Computed values

Formula & Case & Theory & Remark & Result \\
\hline
Ti(CH3)Cl3 adsorbed on Al-terminated Al3Ti(110) precovered with 17.9 Ti per nm² & 1.4 nm² cell & rev-vdW-DF2 & the surface itself rearranges; the program warned about an electronic state; the layer rearranges into a lower form than its reference; it may split as it lands & ΔΦ_ads 0.32 eV; ω_max of the adsorbate (harmonic) 2858 1/cm \\
atomic tantalum adsorbed on the Al-terminated (110) surface of Al3Ta with 9.3 preadsorbed carbon atoms per nm² & 1.4 nm² cell & rev-vdW-DF2 & the surface itself rearranges; the layer rearranges into a lower form than its reference; the layer has a lower arrangement that the search missed; the search may have missed a lower arrangement of the layer; may include a further rebuilding of the surface & ΔΦ_ads 0.01 eV; ω_max of the adsorbate (harmonic) 164 1/cm \\
atomic Al adsorbed on Al/Sc-terminated Al3Sc(111) precovered with 15.3 Al per nm² & 2.03 nm² cell & rev-vdW-DF2 & an adsorbed state may be short-lived & ΔΦ_ads -0.01 eV; ω_max of the adsorbate (harmonic) 217 1/cm \\
Al(CH3CH(CH2)CH3)(Me-amd) adsorbed on Al-terminated NiAl(100) & Me-amd: N,N'-dimethylacetamidinate & rev-vdW-DF2 & - & ΔΦ upon adsorption (1 adsorbate per 1.49 nm²) -0.41 eV; ω_max of the adsorbate (harmonic) 2999 1/cm \\
GaEt3 adsorbed on bare Al(111) & coverage 0.91 per nm², intact & r2SCAN+rVV10 & at best metastable, as a reacted form is lower in r2SCAN+rVV10 & change in work function on adsorption (ΔΦ) -0.10 eV \\